{"compound": "Au4In2SnSb", "space_group": "#25", "method": "HSE", "remark": "doubtful: the cell and its end members may not have kept one structure", "alloy formation enthalpy from the Pmm2 parent compounds Au4In3Sb and Au4Sn3Sb [meV/atom]": 4.610}
{"compound": "Au4InSn2Sb", "space_group": "#25", "method": "GGA-PBEsol", "remark": "doubtful: the cell and its end members may not have kept one structure", "alloy formation enthalpy from the Pmm2 parent compounds Au4In3Sb and Au4Sn3Sb [meV/atom]": 3.182}